Calculated properties

According to r²SCAN+D4, triclinic P4TeS4 (space group P-1) has an E_form of -0.09 eV atom⁻¹.